DFT results

According to AM05, a neutral Pb_i center in SrCaPb2Te4 [#10] (32-atom supercell, elemental reference states) (remark: doubtful: it includes the strain energy of another functional's geometry) has a defect formation enthalpy ΔHf of 1.98 eV.

According to DFT (PBEsol), the (100) surface plane of Tb2BiO2 [#139] (7.7 Å thin film) has a DOS within ~0.2 eV of EF of 2.791 states/eV per atom, a spin polarisation of the electronic states near the Fermi level of -93.70 % and a maximum site-projected spin moment of 5.791 Bohr magnetons.

At the DFT (PBEsol) level, Ca3Sn5 [Cmcm] shows an enthalpy of formation of -0.59 eV atom⁻¹.

At the MS1 level, the (100) surface of MoRu6 [C2/m] (8.4 Å film) shows a DOS within ~0.2 eV of EF of 1.033 states/eV per atom.

According to DFT (PBEsol), the (100) surface plane of Sr2Pt2Al3 [#12] (4.9 Å thin film) has a γ_surf of 0.99 J/m2.

According to DFT (PBEsol), HfIn15Bi16 [#119] has a unit-cell edge length a of 9.841 angstrom and a cell length c of 19.13 angstrom.

According to TM, a neutral V_H center (site 1 of 2) in LiH3O2 [#12] (48-atom supercell, elemental reference states) (remark: doubtful: it includes the strain energy of another functional's geometry) has a defect formation enthalpy ΔHf of 2.72 eV.

At the r2SCAN meta-GGA level, the (010) surface of TlInTiF6 [Cm] (12.1 Å film) shows an E_vac − E_CBM of 3.98 eV.

According to HSE06 hybrid DFT, Y2Cu3Ga2 [C2/m] has a DOS within ~0.4 eV of EF of 0.391 states/eV per atom.

According to r2SCAN+SOC, a Zr_Sc center in ScAu2AgGa2 [#164] (substituted fraction x = 1/6) has a DOS within ~0.4 eV of EF of 0.426 states/eV per atom.

According to DD-r2SCANH, thortveitite-type Sc2Ge2O7 has a calculated widest DOS gap near the Fermi level EF of 7.801 eV and a calculated HOMO-LUMO energy gap ΔEHL of 7.801 eV.

At the MACE-MPA-0 (machine-learned potential) level, a P_Zn center in ZnGeO3 [#62] (substituted fraction x = 1/8) shows a substitutional energy of 1.63 eV.

At the r2SCAN meta-GGA level, Hf2NbC3 [#164] shows a DOS within ~0.4 eV of EF of 0.236 states/eV per atom.

At the PET-OMat-S (machine-learned potential) level, Zr2Ni2Sn [P42/mnm] shows an enthalpy of formation of -0.60 eV atom⁻¹.

According to evGW0@r2SCAN, a Zn_S center (3-fold site) in Sb2AsS2 [#12] (dopant: Zn, 25%) has a calculated widest DOS gap near the Fermi level EF of 0.672 eV and a calculated HOMO-LUMO energy gap ΔEHL of 0.672 eV.

At the vdW-DF3-opt2 level, Ca4LaSe5 [#139] shows a DOS within ~0.4 eV of EF of 0.190 states/eV per atom.

According to r2SCAN+SOC, the (10-10) surface plane of LaPt2PdSi2 [#164] (10.9 Å thin film) has a DOS within ~0.2 eV of EF of 0.457 states/eV per atom.

At the DFT (PBEsol) level, the (110) surface plane of MoP [#109] (7.9 Å thin film) shows a work function of 4.48 eV.

At the HSE06 hybrid DFT level, a neutral Ga vacancy in Sc2PdGa3 [P63/mmc] (36-atom cell, from the pure elements) (remark: doubtful: it includes the strain energy of another functional's geometry) shows a defect formation enthalpy ΔHf of 1.47 eV.

At the HISS level, a (100) film of InP (t ≈ 14 Å, outermost P atoms replaced with As) shows a calculated min. direct gap of 1.878 eV.

At the HLE16 level, the (100) surface plane of Cs2TlSb [#44] (6.9 Å thin film) shows an ionisation energy of 2.39 eV.

At the PET-OMat-S (machine-learned potential) level, Ta4Ru5Co [#12] shows a bulk modulus B of 248 GPa.

According to HSE12s, RuPt2CuAl2 [#115] has a DOS within ~0.4 eV of EF of 0.392 states/eV per atom.

According to r2SCAN meta-GGA, a (001) film of Ir2NiGe4 (about 11 Å thick (on the ordered crystal's own axes), with Co for the outermost Ir) has a DOS within ~0.2 eV of EF of 0.519 states/eV per atom.